DFT results

ordered NbMo2.5W2.5 [P2/c, No. 13] by HSE → N(E) within ~0.4 eV of EF 0.369 states/eV per atom
Pt4Ni3Sn [I4/mmm, No. 139], ↑↓↑↓ spin stacking of (110) planes by optPBE-vdW → N(E) within ~0.4 eV of EF 1.324 states/eV per atom, maximum site-projected spin moment 0.311 μ_B
MnGa2Al6 [P-6, No. 174] by DFT-LDA → N(E) within ~0.4 eV of EF 0.407 states/eV per atom
TiAg [Fd-3m, No. 227] by SCAN → N(E) within ~0.4 eV of EF 0.976 states/eV per atom, spin polarization around the Fermi energy 22.83 %, maximum site-projected spin moment 1.254 μ_B
GaB5P6 [P3m1, No. 156], under biaxial strain of +1.5% in the (10-10) plane by GGA-PBEsol → N(E) within ~0.4 eV of EF 0.113 states/eV per atom, strain energy per atom 5.899 meV/atom, mean biaxial stress (tension positive) 5.011 GPa
ordered Si1.5Ge0.5C [C222, No. 21], P = 9 GPa by AM05 → N(E) within ~0.4 eV of EF 0.114 states/eV per atom
V6TeSe [P-3] by r²SCAN → N(E) within ~0.4 eV of EF 0.604 states/eV per atom, energy relative to the ordered Pm-3 structure -11.74 meV/atom
Pt4Ni5 [C2/m, No. 12], FM by GGA-PBEsol → N(E) within ~0.4 eV of EF 1.503 states/eV per atom, spin polarization around the Fermi energy -38.34 %, maximum site-projected spin moment 0.740 μ_B
HfTiZr2O2 [P1, No. 1] by mBEEF → N(E) within ~0.4 eV of EF 0.323 states/eV per atom
Sc6PSb5 [C2/m, No. 12], using the Sc6PAs5 cell parameters by HSE → N(E) within ~0.4 eV of EF 0.141 states/eV per atom
VMoWReSe8 [Pmm2, No. 25] by SCAN → N(E) within ~0.4 eV of EF 0.404 states/eV per atom
Au3InSb2 [Cmcm], -1% uniaxial strain along [100] by HSE → N(E) within ~0.4 eV of EF 0.315 states/eV per atom
W3GaC2 [P63/mmc, No. 194], P = 16 GPa by HSE → N(E) within ~0.4 eV of EF 0.460 states/eV per atom
CO2 [Fm-3m] by DFT-LDA → N(E) within ~0.4 eV of EF 0.555 states/eV per atom, E − E(Pbcn) 3356 meV/atom
IrCo5Ni [Cmmm], +1% biaxial strain in the (100) plane by r²SCAN → N(E) within ~0.4 eV of EF 0.915 states/eV per atom, spin polarization around the Fermi energy -50.12 %, maximum site-projected spin moment 2.019 μ_B
BeCu2SnSe4 [Fmm2, No. 42] by GGA-PBEsol (remark: doubtful: it relaxed to a cell whose proportions differ from the given one's by over 8%) → N(E) within ~0.4 eV of EF 0.205 states/eV per atom, energy relative to the ordered I-4 structure 11.40 meV/atom